r²SCAN predicts that manganese substituted for aluminum at the symmetrical Σ11 (113)[1-10] tilt boundary in Al3Sc with the L1_2 structure (solute coverage of one atom per 1.11 nm²) (remark: not checked against measurements) has a Rice-Wang change in cleavage work per impurity atom (negative when embrittling), impurity left in place on cleavage of 0.73 eV, a ΔW_sep (solute at its as-cleaved surface site) of 0.11 J/m^2 and an energy to transfer the solute from a substitutional site in bulk Al3Sc to the free-surface site where cleavage leaves it of 0.65 eV.